DFT results

According to LDA against the same structure relaxed again, MgTaRu2 (space group Fm-3m, cubic) (compare: structure) has an energy in LDA above the lower structure in its try's report of 4 meV per atom.
According to LDA against the same structure relaxed again, B2 AuZn (compare: structure) has an energy in LDA above the lower structure in its try's report of 11 meV per atom.
At the LDA against the same structure relaxed again level, calcite LuBO3 (space group R-3c) (compare: structure) shows an energy in LDA above the lower structure in its try's report of 68 meV per atom.